## amorphous HfO2 surface bearing 6.7 OH groups per nm², inhibitor layer of dichlorodimethylsilane (bound by SiMe2Cl2 + H* → SiC2H6Cl* + HCl), slab cell with a surface area of 1.19 nm²
HSE06-D3(BJ)//r²SCAN+rVV10 results
remark: r2SCAN+rVV10 missed its lab check on layers' densities and losses; one patch of a glass that a learned potential made
saturation coverage, until sites run out or further molecules gain over 1.1 eV less than the first: 3.3 molecules per nm²